With PBEsol at r²SCAN's lattice, we obtain for a pair made of an O substitutional on P and an O substitutional on P in zinc-blende indium phosphide (orthorhombic C_2v center, charge q = 0) an average O–In bond length (3 bonds) for the second of the defect's two O atoms (64-site supercell, single k-point) of 2.239 Å and an average distance between one of the two defect O atoms and 3 neighboring In atoms (64-site supercell, single k-point) of 2.217 Å.